Formula	Symmetry	System	Theory	Remark	Result
Ti2CoPt2CuAl2	P-4m2	+4.5% shear strain between [001] and [100]	PET-OMat-S (machine-learned potential)	not the ground state	energy relative to the unstrained structure 7.531 meV per atom; stress in shear 3.773 GPa
Sn$_{2}$Ge$_{13}$Si	P3m1, #156	sheared by +1.8% between the [0001] and [11-20] axes	DFT-r2SCAN	-	energy relative to the unstrained structure 0.998 meV per atom; stress in shear 0.737 GPa
hafnium zirconium palladium germanide Hf$_{3}$ZrPd$_{4}$Ge$_{4}$	Pm, #6	-0.5% equibiaxial strain in (001)	DFT-r2SCAN	-	energy relative to the unstrained structure 0.767 meV per atom; average in-plane stress (tensile positive) -1.469 GPa
intermetallic Ti$_{5}$In$_{4}$	I4/mmm, #139	sheared by +6.75% between the [100] and [001] axes	PET-OMat-S (machine-learned potential)	-	energy relative to the unstrained structure 13.38 meV per atom; stress in shear 3.758 GPa
barium copper sulfide BaCu$_{2}$S$_{2}$	I4/mmm, #139	under uniaxial strain of -0.75% in the [110] direction	PET-MAD-S 1.6 (machine-learned potential)	-	energy relative to the unstrained structure 0.219 meV per atom; uniaxial stress (tension positive) -0.523 GPa
rubidium magnesium cadmium fluoride Rb$_{2}$MgCdF$_{6}$	Fm-3m, #225	+1% equibiaxial strain in (001)	DFT-PBEsol	-	energy relative to the unstrained structure 1.202 meV per atom; average in-plane stress (tensile positive) 1.287 GPa
indium monoselenide	I4/mmm, #139	-2% equibiaxial strain in (110)	PET-MAD-S 1.6 (machine-learned potential)	-	energy relative to the unstrained structure 8.376 meV per atom; average in-plane stress (tensile positive) -2.856 GPa
titanium niobium oxide TiNbO$_{4}$	I-4m2, #119	sheared by +6.75% between the [100] and [001] axes	DFT (LDA)	doubtful	energy relative to the unstrained structure 5.173 meV per atom; stress in shear 2.127 GPa
Ir2Rh4Al3Ga3	Pmmm	+2.4% uniaxial strain along [100], other dimensions held	CHGNet 0.3.0 (machine-learned potential)	-	energy relative to the unstrained structure 4.861 meV per atom; uniaxial stress (tension positive) 4.755 GPa
intermetallic AuCu$_{5}$	Pmmn, #59	under uniaxial strain of +1.5% in the [001] direction	EAM (force field)	-	energy relative to the unstrained structure 1.149 meV per atom; uniaxial stress (tension positive) 1.868 GPa
intermetallic Ag$_{9}$Cu$_{3}$Sn$_{4}$	Pm, #6	-4.5% equibiaxial strain in (010)	DFT-PBEsol	doubtful	energy relative to the unstrained structure 36.42 meV per atom
Pb2SeS	P4/mmm	+4.5% shear strain between [001] and [110]	DFT-r2SCAN	-	energy relative to the unstrained structure 3.385 meV per atom; stress in shear 0.859 GPa
barium bismuth iodide Ba$_{4}$BiI$_{5}$	Immm, #71	sheared by +2.25% between the [010] and [001] axes	PET-OMat-S+D3(BJ) (machine-learned potential)	-	energy relative to the unstrained structure 0.315 meV per atom; stress in shear 0.090 GPa
SrCaMg$_{2}$Zn$_{2}$Ge$_{4}$	C222, #21	+2% strain along [001], no Poisson relaxation	PET-OMAD-S (machine-learned potential)	-	energy relative to the unstrained structure 2.066 meV per atom; uniaxial stress (tension positive) 1.521 GPa
C7H9NO2Se	P1	-1.2% uniaxial strain along [001]	r²SCAN+D3(BJ)	-	energy relative to the unstrained structure 0.147 meV per atom; uniaxial stress (tension positive) -0.530 GPa
TiPdSi2	P4/mmm	+2% biaxial strain in the (001) plane	MACE-MPA-0 (machine-learned potential)	-	energy relative to the unstrained structure 4.580 meV per atom; average in-plane stress (tensile positive) 2.464 GPa
tetraphosphorus nonasulfide	P2$_{1}$/c, #14	under uniaxial strain of +2% in the [100] direction	rVV10	-	energy relative to the unstrained structure 0.319 meV per atom; uniaxial stress (tension positive) 0.203 GPa
wurtzite zinc telluride	-	-3% equibiaxial strain in (11-20)	CHGNet 0.3.0 (machine-learned potential)	-	energy relative to the unstrained structure 5.800 meV per atom; average in-plane stress (tensile positive) -0.894 GPa
Cs$_{2}$NiBrCl$_{5}$	I4mm, #107	+2.4% equibiaxial strain in (001)	DFT-r2SCAN	-	energy relative to the unstrained structure 1.550 meV per atom; average in-plane stress (tensile positive) 0.427 GPa
aluminum monoselenide	-	two-dimensional (2D) nanosheet, biaxial strain ε$_{∥}$ = -1%	rev-vdW-DF2	-	energy relative to the unstrained structure 1.821 meV per atom; average in-plane stress (tensile positive) -0.981 N/m
intermetallic VCo$_{3}$	Pm-3m, #221	+2.4% equibiaxial strain in (001)	PET-OMat-S (machine-learned potential)	-	energy relative to the unstrained structure 11.44 meV per atom; average in-plane stress (tensile positive) 6.641 GPa
C$_{12}$H$_{10}$Cl$_{2}$ZnN$_{2}$O$_{4}$	P-1, #2	under uniaxial strain of +1.5% in the [100] direction	rVV10	-	energy relative to the unstrained structure 0.184 meV per atom; uniaxial stress (tension positive) 0.357 GPa
In$_{3}$Al$_{4}$AsBi$_{6}$	R3m, #160	+1.6% strain along [0001], no Poisson relaxation	DFT-PBEsol	-	energy relative to the unstrained structure 1.985 meV per atom; uniaxial stress (tension positive) 1.212 GPa
Ba2CuFeO3S	P4/nmm	-3.6% biaxial strain in the (100) plane, other dimensions held	MACE-MPA-0 (machine-learned potential)	-	energy relative to the unstrained structure 29.34 meV per atom; average in-plane stress (tensile positive) -8.535 GPa